First-principles data

C22Br14 (C2/m)
functional: r²SCAN+D3(BJ)
formation energy: 0.17 eV/atom

Au3Ag6In2 intermetallic (C2/m)
functional: DFT-r2SCAN
formation energy: -0.11 eV/atom

BaAlGeH (P3m1)
functional: TASK
electron effective mass: 0.46 m_e

hafnium cobalt germanide HfCo6Ge6 (P6/mmm)
functional: DFT-HSE06
density of states within about 0.4 eV of the Fermi level: 0.325 states/eV per atom